Computed values

DFT (PBEsol) gives Ga2PBi [I-42d] an enthalpy of formation of -0.13 eV/atom. DFT (PBEsol) gives a (100) slab of ZrAu2Al2 [P4/nmm] (8.1 Å thin film) a specific surface energy of 1.56 J/m². DSH gives a neutral P vacancy in Al3P2Sb [Imm2] (54-atom cell) a largest local spin magnetic moment μ_spin of 0.108 μ_B. PBEsol+DMFT gives Tl substituting for In (site 2 of 2) in Mg12RhIn3 [P4/mmm] (1 in 6) a maximum PM-phase persistent d-shell moment of 0.026 μ_B and a highest instantaneous on-site magnetic moment of the d electrons of 0.936 μ_B. hybrid DFT (HSE06) gives a neutral Mg interstitial in MgZn7SSe7 [Cm] (32-atom simulation cell, with respect to the elemental phases) (remark: doubtful: it includes the strain energy of another functional's geometry) a defect formation enthalpy ΔH_f of 2.38 eV. hybrid DFT (HSE06) gives MnHgTe2 [R-3m] a density of states N(E) averaged over approximately E_F ± 0.2 eV of 0.287 states/eV per atom, a degree of spin polarisation around E_F of 46.57 % and a largest local spin magnetic moment μ_spin of 4.017 μ_B. HSE12s predicts that a neutral missing Ga atom in a sheet of GaSF (48-site supercell) has a computed widest gap in the density of states around E_F of 1.974 eV, a computed E_gap (HOMO-LUMO) of 1.974 eV, a total spin magnetic moment of the cell of 3 μ_B and a largest local spin magnetic moment μ_spin of 0.586 μ_B. r2SCAN+SOC gives a (001) slab of PtCu4 [I4/m] (7.4 Å thin film) a computed E_gap of 0.00 eV. PET-OMat-S (machine-learned potential) predicts that Au-site Pd (site 1 of 2) in AuIn2 [P31m] (substitution level 1/9) has an energy of substitution of -0.50 eV. DFT (r2SCAN) gives Sc3Si5 [P1] an a-axis length of 5.327 Å, a cell parameter along the b axis of 6.914 Å and a lattice constant c of 8.429 Å. DFT (PBEsol) gives LaPu2B6C3 [R-3m] (remark: not the ground state) a cell volume per atom of 11.4 Å³ per atom. DFT (PBEsol) gives Ba6RuOsN6O [R3] a density of states N(E) averaged over approximately E_F ± 0.4 eV of 0.529 states/eV per atom, a degree of spin polarisation around E_F of 8.52 %, a largest local spin magnetic moment μ_spin of 0.502 μ_B and an E_mix (ref. Ba6Os2N6O and Ba6Ru2N6O, both R-3) of -2.569 meV atom⁻¹.